Relaxed structures from a DFT study of Si on Al's site near the interface of Al2O3 on Si(001)

They can include metastable forms and reference structures, such as a clean host or a free molecule. Learned potentials proposed many of the starting structures, and made any amorphous part.

A periodic cell (Al53H4O93Si105, net moment 1 μB), relaxed in r2SCAN:
255
Lattice="10.8885 0 0 0 10.8885 0 0.0498 0.3116 31.9149" pbc="T T T"
O 4.038 7.09 0.082
Si 0.245 5.316 0.524
Si 5.112 5.929 0.544
Si 6.001 10.448 0.49
Si 8.377 2.595 0.563
Si 7.727 8.774 0.635
Si 10.705 0.449 0.682
Si 2.557 3.208 0.694
Si 3.042 8.258 0.679
Si 6.866 1.347 1.843
Si 1.39 6.975 1.806
Si 6.802 6.986 1.849
Si 9.573 4.182 1.877
Si 9.493 9.703 1.876
Si 1.429 1.566 1.962
Si 4.1 4.353 1.988
Si 4.297 9.688 1.98
Si 2.836 0.161 3.234
Si 5.508 2.844 3.158
Si 8.201 5.598 3.17
Si 0.03 8.318 3.175
Si 10.89 2.865 3.331
Si 2.704 5.67 3.32
Si 8.205 0.141 3.35
Si 5.525 8.28 3.371
Si 4.15 1.539 4.608
Si 6.851 4.22 4.553
Si 9.554 6.962 4.573
Si 1.411 9.678 4.558
Si 9.559 1.506 4.693
Si 1.379 4.255 4.656
Si 4.1 6.967 4.687
Si 6.871 9.647 4.71
Si 0.064 0.128 5.974
Si 5.481 0.16 6
Si 2.763 2.874 5.976
Si 8.183 2.89 5.992
Si 0.011 5.616 5.987
Si 5.484 5.563 5.959
Si 2.737 8.34 5.994
Si 8.234 8.284 6.021
Si 1.405 1.497 7.347
Si 4.125 4.225 7.338
Si 6.84 1.518 7.37
Si 9.549 4.244 7.357
Si 6.839 6.919 7.351
Si 1.389 6.966 7.359
Si 4.104 9.683 7.36
Si 9.598 9.667 7.353
Si 2.744 0.137 8.726
Si 8.225 0.141 8.703
Si 0.024 2.855 8.7
Si 5.466 2.876 8.713
Si 2.765 5.585 8.693
Si 8.195 5.585 8.73
Si 0.042 8.32 8.726
Si 5.471 8.296 8.698
Si 1.391 4.221 10.049
Si 4.109 1.503 10.058
Si 9.562 1.497 10.107
Si 6.837 4.218 10.087
Si 4.123 6.928 10.084
Si 9.553 6.976 10.071
Si 1.382 9.668 10.113
Si 6.857 9.655 10.052
Si 5.512 0.163 11.374
Si 2.724 2.832 11.401
Si 0.029 5.603 11.384
Si 2.74 8.272 11.432
Si 0.018 0.131 11.494
Si 8.165 2.843 11.457
Si 5.519 5.596 11.457
Si 8.193 8.307 11.453
Si 4.139 4.161 12.711
Si 9.526 4.28 12.731
Si 4.168 9.666 12.677
Si 1.389 1.508 12.838
Si 1.359 6.915 12.808
Si 6.818 1.463 12.854
Si 6.89 6.947 12.873
Si 9.505 9.664 12.871
Si 2.793 5.495 14.024
Si 10.83 2.929 14.076
Si 5.501 8.395 14.102
Si 2.837 10.962 14.059
Si 5.429 2.833 14.17
Si 8.255 5.559 14.246
Si 10.852 8.251 14.187
Si 8.136 11.022 14.294
Si 4.12 6.953 15.272
Si 1.426 4.167 15.404
Si 1.418 9.647 15.379
Si 9.483 1.646 15.546
Si 6.803 4.173 15.538
Si 4.082 1.436 15.559
Si 9.574 6.921 15.728
Si 6.744 9.648 15.716
Si 0.454 0.587 16.424
Si 2.155 2.248 16.574
Si 5.655 5.875 16.643
Si 2.639 8.108 16.628
Si 0.497 5.779 16.798
Si 7.923 2.712 17.04
Si 5.577 0.39 17.073
Si 7.918 8.068 17.051
O 1.557 6.986 17.241
O 6.811 6.856 17.36
O 6.931 1.365 17.527
H 4.848 5.333 17.757
O 3.559 8.72 17.804
H 0.145 0.283 17.857
O 2.242 2.313 18.257
O 0.401 5.011 18.268
O 8.405 8.744 18.448
O 8.221 3.315 18.498
O 5.207 0.313 18.751
Al 1.139 3.594 19.219
Al 1.597 0.825 19.272
O 1.5 9.996 19.306
Al 6.985 0.89 19.393
O 2.576 4.679 19.509
Al 3.702 8.272 19.453
O 8.744 0.596 19.611
O 0.332 2.055 19.638
O 5.413 7.634 19.577
Al 1.194 6.016 19.742
O 5.495 4.654 19.84
O 7.919 5.619 19.85
Al 6.26 6.176 19.945
O 2.248 7.457 20.046
Al 8.601 9.644 19.954
Al 7.54 3.787 20.125
O 10.696 7.148 20.113
O 6.544 2.262 20.353
Al 0.843 8.748 20.352
Al 4.422 11.052 20.402
O 2.869 0.994 20.539
Al 3.937 4.408 20.538
O 6.873 10.219 20.489
Al 9.818 1.627 20.576
O 0.469 4.602 20.681
Al 9.096 6.651 20.679
O 4.264 9.366 20.743
O 10.139 9.574 20.79
Al 6.003 8.66 20.997
O 8.041 8.099 21.093
O 9.053 3.157 21.155
O 4.127 3.035 21.624
O 6.062 6.618 21.744
O 5.098 0.74 21.977
O 10.641 0.91 21.962
O 3.38 5.46 21.987
Al 2.936 1.779 22.119
Al 5.827 2.495 22.071
O 6.908 4.042 22.072
Al 10.382 4.439 22.124
O 1.347 9.221 22.11
O 9.072 5.702 22.21
O 1.605 2.917 22.505
Al 10.589 10.026 22.483
Al 4.612 6.458 22.725
O 6.196 9.091 22.763
Al 6.652 10.89 22.793
O 7.331 1.646 22.904
Al 2.149 4.553 22.926
Al 8.213 8.418 22.887
Al 8.307 3.096 22.96
O 0.697 5.522 23.117
Al 7.199 5.566 23.083
O 9.995 8.287 23.184
O 8.348 10.203 23.164
O 3.964 7.964 23.288
O 2.264 0.699 23.437
O 10.067 3.126 23.43
Al 2.418 8.793 23.383
Al 0.392 1.75 23.461
Al 10.916 6.972 23.944
O 5.255 2.714 23.982
O 5.463 5.563 23.962
O 7.645 7.127 23.951
O 10.652 10.907 24.188
O 7.969 4.345 24.297
Al 5.032 9.146 24.27
O 2.975 4.11 24.427
O 1.471 7.851 24.548
O 5.781 10.795 24.472
Al 4.733 4.205 24.702
O 3.186 9.734 24.807
Al 9.049 10.547 24.776
Si 2.282 0.476 25.103
Al 5.171 1.386 25.094
O 1.204 1.954 25.278
O 10.229 6.222 25.384
Al 8.879 5.074 25.585
Al 7.41 7.676 25.635
O 8.497 9.1 25.641
O 3.534 1.346 25.722
O 5.724 8.275 25.656
Al 2.239 3.305 25.879
Al 2.079 8.474 26.128
O 8.524 0.664 26.151
O 1.461 10.393 26.291
O 7.703 6.089 26.433
O 4.466 4.36 26.479
O 1.816 5.008 26.502
O 5.891 2.066 26.565
O 9.901 4.236 26.792
O 3.499 7.456 26.752
Al 0.249 5.849 26.957
Al 3.375 5.732 27.064
Al 7.371 1.428 27.199
O 0.862 7.633 27.159
Al 8.221 9.797 27.316
Al 5.2 8.126 27.419
O 2.706 2.911 27.674
Al 4.747 2.913 27.69
O 7.307 8.305 27.678
Al 0.4 10.941 27.666
O 9.959 9.77 27.843
Al 9.685 3.031 28.01
O 7.975 2.706 28.194
Al 7.643 6.602 28.151
O 7.063 10.922 28.201
O 10.617 1.565 28.308
O 5.676 6.576 28.272
O 4.701 9.472 28.337
O 9.536 6.848 28.378
Al 10.648 8.197 28.43
O 0.57 5.261 28.687
O 4.426 1.395 28.75
O 3.334 5.283 28.839
Al 2.691 1.538 28.895
O 5.628 3.827 28.947
O 1.784 10.928 28.852
Al 1.922 4.211 28.957
Al 5.462 10.787 29.118
O 8.005 5.284 29.306
Al 5.016 5.442 29.432
Al 7.301 3.7 29.557
Al 9.861 5.445 29.622
O 9.949 3.559 29.685
O 1.666 2.675 29.872
O 0.467 8.638 29.882
Al 10.853 2.098 30.208
Al 1.383 9.958 30.347
O 5.707 10.949 30.826
O 0.422 0.459 31.015
O 5.551 5.562 31.04
O 7.564 3.193 31.155
O 10.316 6.069 31.158
H 8.184 8.705 31.159
O 2.638 9.579 31.413
H 3.422 2.9 31.523
O 9.795 1.997 31.863
O 1.494 4.561 31.901

A periodic cell (Al53H4O93Si105, charge +1), relaxed in r2SCAN:
255
Lattice="10.8885 0 0 0 10.8885 0 0.0498 0.3116 31.9149" pbc="T T T"
O 4.089 7.142 0.037
Si 8.425 2.593 0.527
Si 0.279 5.42 0.506
Si 5.159 5.989 0.531
Si 6.072 10.448 0.474
Si 10.755 0.455 0.608
Si 2.63 3.28 0.603
Si 3.091 8.336 0.578
Si 7.798 8.787 0.613
Si 6.91 1.369 1.818
Si 9.651 4.174 1.827
Si 1.469 7.04 1.767
Si 6.859 7.018 1.828
Si 9.555 9.725 1.843
Si 1.463 1.63 1.869
Si 4.338 9.721 1.935
Si 4.13 4.413 1.958
Si 5.538 2.868 3.112
Si 8.265 5.609 3.117
Si 0.075 8.343 3.143
Si 2.878 0.216 3.163
Si 8.25 0.157 3.315
Si 0.06 2.882 3.3
Si 2.736 5.706 3.297
Si 5.557 8.306 3.333
Si 6.895 4.241 4.5
Si 9.598 6.978 4.533
Si 1.457 9.72 4.503
Si 4.184 1.568 4.566
Si 1.416 4.281 4.626
Si 9.604 1.52 4.652
Si 4.144 6.993 4.655
Si 6.908 9.668 4.67
Si 0.102 0.142 5.938
Si 2.799 2.896 5.945
Si 8.22 2.905 5.948
Si 5.528 5.579 5.92
Si 5.515 0.179 5.959
Si 0.044 5.632 5.958
Si 8.267 8.297 5.98
Si 2.775 8.371 5.95
Si 1.439 1.513 7.312
Si 6.875 1.534 7.329
Si 4.166 4.241 7.302
Si 9.58 4.257 7.322
Si 6.875 6.934 7.316
Si 1.424 6.989 7.316
Si 4.139 9.703 7.324
Si 9.631 9.678 7.313
Si 2.774 0.147 8.695
Si 8.253 0.149 8.667
Si 0.05 2.865 8.669
Si 5.499 2.887 8.683
Si 2.798 5.601 8.657
Si 8.224 5.592 8.701
Si 0.07 8.33 8.694
Si 5.501 8.31 8.667
Si 4.139 1.512 10.027
Si 1.422 4.233 10.013
Si 9.584 6.979 10.041
Si 6.885 9.666 10.023
Si 9.586 1.504 10.073
Si 6.866 4.226 10.061
Si 4.152 6.939 10.053
Si 1.41 9.674 10.081
Si 5.532 0.165 11.355
Si 2.753 2.842 11.378
Si 8.189 2.845 11.437
Si 0.053 5.601 11.363
Si 5.541 5.599 11.435
Si 2.766 8.28 11.412
Si 8.218 8.309 11.43
Si 0.035 0.129 11.466
Si 4.167 4.162 12.697
Si 9.553 4.274 12.714
Si 4.188 9.67 12.664
Si 1.406 1.507 12.803
Si 6.837 1.465 12.835
Si 1.386 6.913 12.783
Si 6.909 6.947 12.85
Si 9.526 9.665 12.85
Si 2.814 5.488 14.018
Si 10.843 2.915 14.075
Si 5.517 8.39 14.098
Si 2.849 10.967 14.051
Si 5.45 2.834 14.172
Si 8.271 5.546 14.233
Si 10.874 8.25 14.17
Si 8.147 11.011 14.28
Si 4.139 6.941 15.268
Si 1.446 4.154 15.395
Si 1.435 9.649 15.367
Si 9.49 1.626 15.542
Si 4.083 1.441 15.559
Si 6.826 4.161 15.55
Si 9.59 6.915 15.696
Si 6.749 9.649 15.712
Si 0.452 0.568 16.431
Si 2.16 2.237 16.614
Si 2.659 8.107 16.625
Si 5.666 5.858 16.654
Si 0.51 5.773 16.774
Si 7.936 8.058 17.022
Si 5.553 0.381 17.097
Si 7.93 2.68 17.071
O 1.56 6.988 17.182
O 6.825 6.861 17.299
O 6.909 1.349 17.528
H 0.133 0.237 17.848
H 4.884 5.31 17.783
O 3.572 8.681 17.82
O 0.426 4.997 18.225
O 2.238 2.281 18.288
O 8.432 8.709 18.411
O 8.25 3.254 18.532
O 5.158 0.317 18.76
Al 1.065 3.576 19.241
Al 1.578 0.798 19.321
O 1.472 9.973 19.297
Al 6.957 0.84 19.411
Al 3.697 8.202 19.468
O 8.716 0.537 19.576
O 0.287 2.018 19.604
O 2.495 4.624 19.612
O 5.394 7.537 19.62
Al 1.14 5.981 19.775
O 5.388 4.601 19.89
O 7.875 5.533 19.884
Al 8.576 9.575 19.935
O 2.218 7.415 20.04
Al 6.214 6.075 20.059
O 10.659 7.119 20.106
Al 7.573 3.711 20.184
Al 0.812 8.716 20.344
O 6.542 2.216 20.381
O 6.855 10.139 20.416
Al 4.389 11.022 20.442
Al 9.772 1.57 20.532
O 2.82 0.944 20.619
Al 3.862 4.348 20.628
O 0.281 4.595 20.604
Al 9.081 6.559 20.707
O 4.251 9.325 20.727
O 10.103 9.502 20.771
Al 5.992 8.618 20.985
O 8.009 8.016 21.09
O 9.045 3.073 21.2
O 4.099 2.959 21.69
O 6.054 6.518 21.818
O 10.622 0.805 21.864
O 5.139 0.671 21.983
Al 5.815 2.441 22.127
O 6.906 3.978 22.114
Al 10.39 4.357 22.145
O 3.336 5.368 22.1
O 1.311 9.19 22.111
Al 2.83 1.807 22.162
O 9.061 5.623 22.247
O 1.485 2.966 22.382
Al 10.506 9.932 22.477
O 6.191 9.047 22.741
Al 4.603 6.359 22.789
Al 6.666 10.839 22.804
O 7.348 1.589 22.945
Al 8.179 8.338 22.897
Al 8.293 3.051 23.025
Al 2.119 4.478 23.064
O 0.676 5.458 23.13
O 8.374 10.141 23.077
Al 7.166 5.501 23.151
O 9.974 8.21 23.179
Al 0.293 1.619 23.326
O 3.964 7.875 23.262
Al 2.414 8.686 23.334
O 10.061 3.022 23.476
O 2.042 0.942 23.598
O 5.267 2.665 24.017
O 5.424 5.451 24.016
Al 10.893 6.909 23.958
O 7.602 7.08 23.996
Al 5.005 9.13 24.22
O 10.575 10.919 24.163
O 7.973 4.301 24.356
O 2.888 3.838 24.534
O 1.493 7.761 24.538
O 3.244 9.829 24.465
O 5.879 10.735 24.487
Al 8.961 10.581 24.734
Al 4.679 4.118 24.799
Al 5.237 1.319 25.118
Si 2.353 0.314 25.157
O 10.216 6.166 25.39
Al 8.827 5.101 25.646
O 5.617 8.236 25.639
O 8.435 9.128 25.575
O 3.615 1.168 25.691
Al 7.34 7.704 25.678
O 1.189 1.571 25.965
O 8.477 0.711 26.106
Al 2.164 3.134 26.076
Al 1.963 8.277 26.196
O 1.602 10.089 26.239
O 4.514 4.452 26.544
O 1.753 4.891 26.544
O 7.679 6.123 26.494
O 5.902 2.082 26.583
O 3.406 7.36 26.831
O 9.865 4.305 26.893
Al 0.242 5.747 26.988
Al 7.388 1.466 27.229
Al 3.27 5.612 27.189
O 0.724 7.516 27.157
Al 8.247 9.848 27.264
Al 0.512 0.298 27.382
Al 5.111 8.123 27.413
O 2.966 2.83 27.616
O 7.267 8.366 27.592
Al 4.783 2.929 27.726
O 10.038 9.894 27.679
Al 9.661 3.105 28.11
O 7.956 2.753 28.24
Al 7.593 6.696 28.204
O 7.1 10.942 28.208
O 4.682 9.499 28.32
O 10.552 1.617 28.351
O 5.661 6.657 28.362
Al 10.603 8.313 28.381
O 9.387 7.064 28.571
O 1.808 11.084 28.731
O 0.523 5.422 28.812
O 4.517 1.419 28.877
Al 2.769 1.654 28.9
O 5.612 3.884 28.983
O 3.261 5.305 29.015
Al 5.489 10.789 29.107
O 7.98 5.322 29.324
Al 4.993 5.482 29.471
Al 7.267 3.75 29.582
Al 1.76 4.586 29.727
Al 9.777 5.595 29.659
O 9.98 3.642 29.769
O 0.555 8.696 29.781
O 1.679 2.77 29.858
Al 10.881 2.098 30.127
Al 1.46 10.042 30.181
O 5.788 10.88 30.82
O 0.49 0.488 30.965
O 5.594 5.568 31.066
H 8.242 8.714 31.139
O 7.56 3.222 31.172
O 10.287 6.183 31.208
O 2.682 9.639 31.311
H 3.517 3 31.441
O 1.625 4.731 31.624
O 9.799 1.967 31.826

A periodic cell (Al53H4O93Si105, net moment 1 μB), relaxed in r2SCAN:
255
Lattice="10.8885 0 0 0 10.8885 0 0.0498 0.3116 31.9149" pbc="T T T"
O 4.093 7.141 0.025
Si 8.428 2.594 0.531
Si 0.273 5.428 0.514
Si 5.162 5.991 0.537
Si 6.078 10.451 0.477
Si 10.76 0.465 0.62
Si 2.626 3.296 0.615
Si 3.095 8.335 0.576
Si 7.803 8.795 0.618
Si 6.915 1.371 1.822
Si 9.65 4.179 1.829
Si 1.47 7.045 1.769
Si 6.861 7.023 1.833
Si 9.561 9.735 1.848
Si 1.47 1.64 1.869
Si 4.34 9.723 1.934
Si 4.136 4.413 1.962
Si 5.542 2.872 3.112
Si 8.266 5.611 3.119
Si 0.078 8.348 3.144
Si 2.877 0.22 3.158
Si 8.252 0.159 3.319
Si 0.062 2.886 3.295
Si 2.738 5.708 3.295
Si 5.557 8.31 3.339
Si 6.9 4.242 4.508
Si 9.602 6.978 4.537
Si 1.462 9.724 4.508
Si 4.184 1.569 4.568
Si 1.419 4.284 4.63
Si 9.607 1.524 4.657
Si 4.144 6.992 4.661
Si 6.91 9.673 4.68
Si 0.104 0.145 5.944
Si 2.8 2.897 5.949
Si 5.529 5.578 5.925
Si 5.511 0.182 5.966
Si 8.223 2.907 5.956
Si 0.046 5.632 5.964
Si 8.269 8.297 5.984
Si 2.775 8.371 5.956
Si 1.443 1.514 7.317
Si 6.878 1.534 7.333
Si 4.166 4.241 7.307
Si 9.584 4.256 7.329
Si 6.879 6.932 7.319
Si 1.429 6.986 7.322
Si 4.139 9.704 7.329
Si 9.633 9.679 7.317
Si 2.775 0.147 8.7
Si 8.255 0.147 8.671
Si 0.055 2.864 8.677
Si 5.5 2.886 8.688
Si 2.8 5.598 8.663
Si 8.226 5.592 8.705
Si 0.073 8.329 8.699
Si 5.504 8.308 8.67
Si 4.138 1.508 10.035
Si 1.428 4.232 10.024
Si 9.585 6.977 10.048
Si 6.889 9.665 10.028
Si 9.588 1.5 10.08
Si 6.871 4.226 10.067
Si 4.154 6.935 10.059
Si 1.413 9.676 10.088
Si 5.535 0.163 11.357
Si 2.754 2.838 11.383
Si 8.191 2.843 11.439
Si 0.056 5.6 11.365
Si 5.544 5.598 11.436
Si 2.768 8.276 11.413
Si 8.22 8.307 11.433
Si 0.036 0.13 11.47
Si 4.171 4.16 12.698
Si 9.555 4.272 12.715
Si 4.192 9.666 12.665
Si 1.411 1.503 12.811
Si 6.844 1.46 12.837
Si 1.391 6.909 12.785
Si 6.915 6.941 12.853
Si 9.528 9.663 12.853
Si 2.818 5.485 14.014
Si 2.854 10.96 14.048
Si 10.848 2.914 14.074
Si 5.521 8.384 14.095
Si 5.455 2.826 14.171
Si 8.275 5.542 14.234
Si 10.878 8.245 14.168
Si 8.152 11.011 14.282
Si 4.14 6.937 15.268
Si 1.45 4.154 15.393
Si 1.442 9.643 15.366
Si 9.493 1.626 15.545
Si 4.085 1.434 15.557
Si 6.83 4.158 15.55
Si 9.591 6.913 15.698
Si 6.752 9.648 15.708
Si 0.465 0.568 16.421
Si 2.165 2.236 16.601
Si 5.67 5.857 16.649
Si 2.66 8.1 16.623
Si 0.512 5.773 16.767
Si 7.934 8.057 17.02
Si 5.555 0.378 17.087
Si 7.933 2.678 17.066
O 1.563 6.984 17.199
O 6.822 6.86 17.311
O 6.909 1.348 17.533
H 0.153 0.241 17.844
H 4.888 5.311 17.78
O 3.568 8.679 17.822
O 0.421 4.996 18.223
O 2.235 2.285 18.282
O 8.423 8.707 18.418
O 8.248 3.247 18.534
O 5.165 0.311 18.762
Al 1.069 3.573 19.227
Al 1.574 0.796 19.298
O 1.473 9.969 19.305
Al 6.953 0.841 19.404
Al 3.688 8.204 19.468
O 8.712 0.535 19.578
O 0.287 2.018 19.603
O 2.496 4.626 19.605
O 5.387 7.537 19.625
Al 1.137 5.98 19.761
O 5.391 4.597 19.893
O 7.874 5.531 19.882
Al 8.573 9.576 19.936
O 2.214 7.413 20.048
Al 6.213 6.075 20.05
O 10.656 7.117 20.104
Al 7.569 3.708 20.177
Al 0.809 8.713 20.346
O 6.539 2.213 20.383
O 6.854 10.145 20.438
Al 4.385 11.022 20.434
Al 9.771 1.571 20.526
O 2.816 0.946 20.607
Al 3.86 4.346 20.622
O 0.287 4.593 20.603
Al 9.078 6.559 20.702
O 4.246 9.326 20.729
O 10.099 9.498 20.773
Al 5.986 8.618 20.986
O 8.006 8.013 21.091
O 9.043 3.073 21.198
O 4.094 2.959 21.688
O 6.053 6.512 21.815
O 10.615 0.804 21.863
O 5.128 0.672 21.982
Al 5.811 2.44 22.125
O 6.904 3.975 22.116
Al 10.388 4.356 22.138
O 3.334 5.365 22.097
O 1.306 9.189 22.114
Al 2.828 1.8 22.153
O 9.059 5.623 22.244
O 1.484 2.96 22.383
Al 10.502 9.932 22.476
O 6.186 9.041 22.742
Al 4.602 6.355 22.785
Al 6.662 10.835 22.788
O 7.345 1.585 22.942
Al 8.178 8.335 22.897
Al 8.291 3.048 23.021
Al 2.117 4.474 23.059
O 0.674 5.453 23.132
Al 7.164 5.498 23.148
O 8.371 10.137 23.073
O 9.972 8.207 23.18
Al 0.292 1.618 23.323
O 3.961 7.871 23.26
Al 2.413 8.682 23.332
O 10.059 3.021 23.472
O 2.04 0.935 23.593
O 5.266 2.665 24.016
O 5.422 5.449 24.014
Al 10.892 6.906 23.958
O 7.599 7.078 23.996
Al 5.004 9.129 24.218
O 10.568 10.919 24.161
O 7.973 4.3 24.354
O 2.886 3.837 24.532
O 1.492 7.758 24.537
O 3.242 9.823 24.465
O 5.879 10.734 24.479
Al 8.952 10.584 24.73
Al 4.676 4.116 24.799
Al 5.239 1.317 25.115
Si 2.352 0.313 25.155
O 10.212 6.167 25.391
Al 8.825 5.099 25.646
O 5.614 8.234 25.637
O 8.429 9.13 25.571
O 3.619 1.16 25.686
Al 7.338 7.703 25.678
O 1.188 1.574 25.959
O 8.469 0.714 26.1
Al 2.157 3.14 26.075
Al 1.961 8.279 26.195
O 1.598 10.091 26.236
O 4.512 4.455 26.541
O 1.751 4.896 26.541
O 7.675 6.121 26.492
O 5.9 2.084 26.58
O 3.404 7.361 26.83
O 9.865 4.302 26.888
Al 0.239 5.75 26.993
Al 7.386 1.469 27.23
Al 3.268 5.613 27.192
O 0.721 7.52 27.154
Al 8.243 9.849 27.262
Al 0.51 0.299 27.388
Al 5.109 8.123 27.413
O 2.966 2.828 27.607
O 7.266 8.365 27.588
Al 4.781 2.93 27.727
O 10.033 9.894 27.672
Al 9.659 3.106 28.112
O 7.952 2.759 28.236
Al 7.592 6.695 28.204
O 7.098 10.944 28.205
O 4.684 9.505 28.312
O 10.545 1.617 28.352
O 5.658 6.658 28.362
Al 10.6 8.316 28.379
O 9.387 7.062 28.562
O 1.808 11.086 28.728
O 0.525 5.427 28.809
O 4.514 1.423 28.875
Al 2.764 1.661 28.902
O 5.611 3.888 28.98
O 3.26 5.307 29.012
Al 5.485 10.792 29.113
O 7.979 5.325 29.322
Al 4.99 5.485 29.478
Al 7.265 3.753 29.587
Al 1.758 4.594 29.739
Al 9.778 5.596 29.663
O 1.67 2.776 29.845
O 9.979 3.65 29.763
O 0.551 8.708 29.774
Al 10.875 2.102 30.139
Al 1.46 10.048 30.189
O 5.789 10.884 30.82
O 0.498 0.494 30.968
O 5.6 5.57 31.067
H 8.249 8.713 31.145
O 7.566 3.217 31.168
O 10.286 6.19 31.206
O 2.695 9.629 31.294
H 3.499 3.033 31.43
O 1.62 4.746 31.613
O 9.806 1.975 31.809
